* La2Ni3Si2 (C2/m): PBEsol formation energy per atom -0.7 eV/atom
* IrGe4 (Ccce): HSE06 (remark: doubtful: it includes the strain energy of another functional's geometry) formation energy per atom -0.1 eV/atom